Pt2Cu5Ni (I4/mmm), +1% biaxial strain in the (100) plane
functional: HSE06
remark: doubtful: the average over energy may be far from the value at the Fermi level itself, and can even change the other way
DOS within ~0.2 eV of EF: 0.359 states/eV per atom